Crystal	Symmetry	System	Method	Density of states within about 0.4 eV of the Fermi level [states/eV per atom]
NbRu₂Pt	No. 123	Mo at the Nb position, 1/8 substitution	HSE	0.478
HfSeTe	No. 8	-	rVV10	0.218